Calculated properties

DD-r2SCANH with spin-orbit coupling run on Rb2Hg2PdI8 in C2/m finished: calculated band gap = 2.5 eV
r2SCAN+rVV10 run on ordered Mg0.25Cd0.5Zn0.25S in I-4, (114) surface plane finished: surface energy = 0.9 J/m2
r2SCAN+U run on orthorhombic LaFeO3 finished: density = 6.60 g/cm³, energy above competing phases = -80 meV/atom; vs expt.: density 6.631 g/cm³ (perovskite, from unit-cell volume)
r2SCAN+U run on Ni5Pt3O12 in R3c finished: shear modulus = 88 GPa, Young's modulus = 232 GPa
r2SCAN meta-GGA run on AgCuHgSiSe4 in I-4 finished: energy of formation = -0.3 eV/atom
r2SCAN meta-GGA run on phenacite-type Li2MoO4 finished: hole self-trapping energy = 0.67 eV, depth of the self-trapped hole's level = 1.73 eV
r2SCAN+rVV10, without spin-orbit coupling, over all directions run on SiBAsO6 in P21 finished: mean electron mass = 0.82 m_e
r2SCAN meta-GGA run on Mn8Pd15Ge8F in F-43m finished: density = 9.23 g/cm³, energy above competing phases = 103 meV/atom, cohesive energy = 4.21 eV/atom, states at Fermi level = 0.39 per eV per atom
r2SCAN meta-GGA run on ScHf2TaC4 in P4/mmm finished: volume = 12 Å³/atom
r2SCAN meta-GGA run on YCu2ScS4 in P21/m, (100) surface plane finished: surface energy = 0.6 J/m2
HSE06 hybrid DFT run on CsLi4AlAs2S in Ibam finished: calculated least direct gap = 2.17 eV, calculated band gap with spin-orbit coupling = 2.09 eV
r2SCAN meta-GGA run on ordered Mg0.8Zn0.2O in P-1 finished: volume = 9 Å³/atom
r2SCAN+rVV10 run on Ba4Sc7HfZr4AsS23 in P1 finished: density = 3.47 g/cm³, energy above competing phases = 27 meV/atom, cohesive energy = 5.68 eV/atom
the study of a defect in DD-RSH-CAM (with r2SCAN's lattice and size correction) run on InAlO3 in C2/c, interstitial H finished: formation energy of interstitial H⁺ at the valence-band top, from H2 gas, by DD-RSH-CAM = -3.86 eV
r2SCAN meta-GGA run on TlNiCo2S6 in P-31m finished: net moment = 0.0 μB/atom
r2SCAN+rVV10 run on CsGaF3 in Fm-3m, (111) surface plane finished: ionization energy = 5.7 eV
r2SCAN meta-GGA run on MgMn2GaSiTe6 in P31c finished: net moment = 0.8 μB/atom
r2SCAN+rVV10 run on Na4GeTe4 in P-421c finished: bulk modulus = 20 GPa
r2SCAN meta-GGA run on CoNi12Ga2Sb in P4/mmm, interstitial H finished: binding energy of one added H atom = 0.25 eV, volume that one added H atom takes up = 1.8 Å³, change of the cell's net moment with one H atom added = 0.65 μB, net moment lost on adding one H atom = -0.65 μB
r2SCAN meta-GGA run on hexagonal ZrP in P63/mmc finished: energy of formation = -1.6 eV/atom
r2SCAN meta-GGA run on BiZr8Te15 in Cm finished: density = 6.13 g/cm³, energy above competing phases = 30 meV/atom, cohesive energy = 4.40 eV/atom, states at Fermi level = 0.24 per eV per atom
HSE06 hybrid DFT run on LiMnScWO6 in R3 finished: net moment = 0.0 μB/atom
r2SCAN meta-GGA run on Nb6Ga5Ge2Si5 in Pmma finished: density = 7.05 g/cm³, energy above competing phases = 18 meV/atom, cohesive energy = 5.10 eV/atom, states at Fermi level = 0.25 per eV per atom
r2SCAN meta-GGA run on YIr3B in Cm, no spin finished: volume = 15 Å³/atom
r2SCAN meta-GGA run on LiPa3O8 in I4/mmm finished: volume = 13 Å³/atom
r2SCAN meta-GGA run on hexagonal MnFeP in P-62m finished: volume = 11 Å³/atom
r2SCAN meta-GGA run on LiHfPd in P4/nmm finished: volume = 17 Å³/atom
r2SCAN meta-GGA run on LaNiInH2 in Amm2, (011) surface plane, no spin finished: surface energy = 1.0 J/m2
r2SCAN meta-GGA run on Si3O3N2 in Ima2 finished: energy of formation = -2.3 eV/atom
r2SCAN meta-GGA run on Ba3Ir2O9 in R-3m finished: bulk modulus = 104 GPa
the study of doping limits (r2SCAN, against HSE06's band edges) run on CdGaAlSnAs4 in I-4 finished: p-type doping limit above the valence-band top = 0.31 eV, n-type doping limit below the conduction-band bottom = -0.32 eV
r2SCAN+rVV10 run on Mg7AlSbTe7 in Pmm2 finished: bulk modulus = 40 GPa